DFT results

| compound | space group | system | method | result | experiment |
|---|---|---|---|---|---|
| F/Si2Ge4/H slab under 1.5% compressive strain with a hole density of 8×10¹² cm⁻² | - | - | VASP (PBE, rigid bands) | bandgap Stark shift -169 meV | - |
| PtBaSi | P213, #198 | (100)-oriented surface | DFT (r2SCAN) | surface energy 1.05 J m⁻² | - |
| Cu: the Cu(111) surface with 2 C and 2 O added, and 1 Cu removed, structure 8c2114 | - | - | Our DFT code (PBEsol) | E − E_start -2.10 eV | - |
| Sr2KBr5 | I4/mcm, #140 | - | DFT (r2SCAN) | density 3.93 g/cc; formation energy with respect to competing phases 36 meV atom⁻¹; atomization energy per atom 3.68 eV per atom | Sr2KBr5 (P21/c): density = 3.98 g/cm³ (single crystal, Eu-doped) |